First-principles data

At the RPBE level, Ag at the Σ13 (510)[001] symmetric tilt grain boundary in fcc Cu (one solute atom per 0.98 nm²) (remark: the same calculation in r2SCAN missed its lab check) shows a segregation energy from a substitutional site in bulk Cu (negative if bound) (most stable site) of -0.75 eV.